First-principles data

1. ZnFe₂Cr₃O₈ (zinc iron chromium oxide) [#166]: r2SCAN meta-GGA density 5.27 g/cm3, decomposition energy ΔEd (compound minus competing phases) 46 meV/atom, crystal binding energy relative to isolated atoms 5.18 eV atom⁻¹, DOS at EF 0.58 per eV per atom
2. Hg₄AsCl₄ [#12]: r2SCAN+rVV10 density 7.26 g/cm3, decomposition energy ΔEd (compound minus competing phases) 9 meV/atom, crystal binding energy relative to isolated atoms 1.91 eV atom⁻¹